Computed values

At the DFT-LDA level, SrCaTa2O6 in Imm2 shows a density of states N(E) averaged over approximately E_F ± 0.2 eV of 0.268 states/eV per atom.